DFT results

HSE06 predicts that an N dangling bond (backed by three Ga) near the interface of Si₃N₄ on the polar faces of Al₀.₂₅Ga₀.₇₅N (depth 1.0 Å in the Al₀.₂₅Ga₀.₇₅N, N-polar (0001̄) face against Si₃N₄, interface 2) (remark: one site in one model; this method failed its lab check on Si and SiC) has a vertical transition level relative to the valence band maximum of Al₀.₂₅Ga₀.₇₅N, q = 0 → -1 of 2.30 eV, a Franck-Condon relaxation energy in charge state -1 after the vertical transition from 0 of 0.71 eV, a vertical transition level relative to the valence band maximum of Al₀.₂₅Ga₀.₇₅N, q = -1 → 0 of 0.96 eV, a Franck-Condon relaxation energy in charge state 0 after the vertical transition from -1 of 0.63 eV and a 1D configuration coordinate offset ΔQ, charge states 0/-1 of 1.9 amu^½ Å.